gas-phase ion-pair formation e⁻ + 1-C6H12 → CH2CHCH2CH2CH2⁺ (rearranged) + CH3⁻ + e⁻, parent molecule: 1-hexene / B2GP-PLYP-D3(BJ)//ωB97X-D3(BJ) (remark: not checked against measurements) / reaction threshold energy from thermochemistry at 0 K 10.47 eV
short-circuited Ag(111)/ZrO2(001)/Ag(111) capacitor with a polar Pca2_1 film, single-domain film of 8 cation layers, sharp interfaces, fcc Ag electrodes strained to the film lattice, P relative to cubic fluorite / PBEsol with a finer k-mesh on r²SCAN+rVV10 geometries (remark: the same calculation in HSE06 missed its lab check; the electrode is strained by up to 5.3%) / electron Schottky barrier height with polarization pointing away from the interface 1.84 eV / electron barrier Φe at the interface with positive bound polarization charge 1.68 eV / hole barrier height for polarization directed away from the interface 2.07 eV / φBp at the interface where P points from the film into the electrode 2.23 eV
Sc-doped wurtzite GaN with Sc on 33.3% of cation sites, confined to alternate (0001) planes, single-domain configuration, supercell of Ga32Sc16N48, σij = 0 for all components / DFT-PBEsol (remark: not checked against measurements) / C11 275 GPa / C12 125 GPa / C13 116 GPa / C33 248 GPa / C44 63 GPa
4H-SiC (P63mc) with Bi on 6.25% of the C sites (3.0×10²¹ cm⁻³), periodic array of neutral dopants, site beside 4 Si (hexagonal), at the undoped r2SCAN lattice, site symmetry 3m, no spin-orbit coupling / HSE06 on r²SCAN geometries (remark: not checked against measurements; another form is close in energy, and other methods may prefer it; the conduction band edge is ill-defined) / shift on doping of the fourth-lowest level into which the conduction band edge splits (minority spin) 0.154 eV / spectral weight of the fourth-lowest level into which the conduction band edge splits (minority spin) 17 % / shift on doping of the fifth-lowest level into which the conduction band edge splits (minority spin) 0.362 eV / spectral weight of the fifth-lowest level into which the conduction band edge splits (minority spin) 34 %
SiF2 adsorbed on Ru(0001) / rev-vdW-DF2 / change in zero-point energy upon adsorption 0.05 eV / total net Bader charge summed over the adsorbate atoms 0.16 e / adsorption-induced work function shift Δφ for a surface area of 1.02 nm² per adsorbate 0.45 eV / largest harmonic frequency of the adsorbed species 829 cm⁻¹
gas-phase dissociative ionization e⁻ + WO2(NMe2) → WO2⁺ + NMe2 + 2 e⁻ / CCSD(T)//ωB97X-D3(BJ) (remark: not checked against measurements) / reaction threshold energy from thermochemistry at 0 K 12.98 eV
clean (111) surface of iridium, surface Ir atom (bonded to 9 Ir, and to Ta of the adsorbate; level with the adsorbate-free surface's top heavy atom) beside intact adsorbed TaCl5, coverage 0.98 × 10¹⁴ cm⁻² / r²SCAN+rVV10 / shortest Ir-Ir bond distance 2.68 Å / d_max(Ir–Ir) 2.81 Å / Ir(surface)-Ta(adsorbate) bond distance 2.51 Å
ZrO2 (space group P42/nmc), Ge on Zr's site / r²SCAN with HSE06 band edges (remark: the host's gap may be too narrow; the carriers probably lie mostly on the host's atoms) / transition level (0/-2) above Ev 4.39 eV / transition level (0/-2) below Ec 1.32 eV